Computed values

[hybrid DFT (HSE06)] InAl3N3Sb (Cm): lowest zone-centre optic mode frequency (negative when imaginary) = 52.90 cm⁻¹